Computed values

At the r²SCAN level, Ba2LaRuO6 (space group R-3, #148) shows an n-type DOS effective mass of 1.8 mₑ, a conduction-band effective DOS at 300 K of 6.1e+19 cm⁻³, an energy difference from the first conduction band to the next with the same spin of 0.39 eV, an effective mass of a hole (m*_h) of 3.2 mₑ, an effective hole mass for density of states calculations of 4.1 mₑ and an effective valence band density of states (300 K) of 2.1e+20 cm⁻³.